Calculated properties

r2SCAN+rVV10 run on Cd₃Hg₃S₂Se₄ in P1, #1 (remark: doubtful: it includes the strain energy of another functional's geometry) finished: mixing energy relative to Cd₃SSe₂ and Hg₃SSe₂ in the Cc structure = 0.946 meV/atom